| crystal | space group | case | method | result |
|---|---|---|---|---|
| MoSiC2 | No. 156 | - | r²SCAN | V/N 12 Å³/atom |
| Au2NaKRb4O2 | No. 123 | (001) in-plane biaxial strain of -4.5% | PBEsol+D3 | V/N 26 Å³/atom |
| ordered W0.25Mo0.75N | No. 12 | uniaxial [010] strain of -1.5% | r²SCAN | V/N 10 Å³/atom |
| ordered Si0.5Sn0.5 | No. 225 | - | r²SCAN | average DOS within approximately ±0.2 eV of the Fermi level 0.507 states/eV per atom; mean Fermi velocity ⟨v_F⟩ 12.90 10⁵ m/s; Hill shear modulus 28.04 GPa; E_Hill 74.60 GPa; relative energy vs. the R-3m polymorph 181.8 meV per atom; ν_VRH 0.330 |